At the r2SCAN on r2SCAN+rVV10 geometries level, reacted Si(nPr)Cl3 (split into C3H7Cl2Si (on O) and Cl (on Hf)) on amorphous HfO2 with 6.7 OH groups/nm² (areal coverage of 0.84 per square nanometer) (remark: one small patch, and a learned potential made the glass; other products may be lower) shows a shift of the vacuum level by the adsorbate (relative to the adsorbate-free surface) of 0.45 eV.
According to r2SCAN on r2SCAN+rVV10 geometries, intact adsorbed HfCp(NMe2)3 on bare Si(100), with buckled dimers (p(2×2)) (coverage 0.85 per nm²) (remark: partly dissociated, with a bond stretched by over 18%) has a shift of the vacuum level by the adsorbate (relative to the adsorbate-free surface) of -1.69 eV.